Computed values

With r²SCAN on r²SCAN+rVV10 geometries, we obtain for a surface O atom (bonded to 3 Hf, and to Al of the adsorbate; 3.1 Å below the adsorbate-free surface's top heavy atom) beside intact adsorbed AlMe2Cl on HfO₂ (amorphous, 6.7 surface F per nm²) (θ = 0.84 nm⁻²) (remark: one small patch, and a learned potential made the glass; the surface is metastable, as it has a lower form) a ground-state QTAIM charge of O of -1.48 e and a Bader atomic charge q(O) in the core-hole final state, hole charge counted of -0.90 e.